Simulation summary

We ran r2SCAN on Mg_In with added H near the a-HfO2/a-In2O3 interface (z = 3.0 Å into amorphous In2O3, with z = 0 at interface 1) (remark: one site in one model; the glass itself may hold the carrier; its depth differs with its charge; the same calculation in HSE06 missed its lab check) and found that its trap energy E_T − E_V for the +2/0 transition, with respect to the a-In2O3 valence band is 0.45 eV.